beta-Si₃N₄ [P6₃/m, No. 176], boron in an interstitial position | DD-RSH-CAM | nearest-neighbour B–Si distance, charge state -4 1.86 angstrom | nearest-neighbour B–Si distance, charge state -5 1.81 angstrom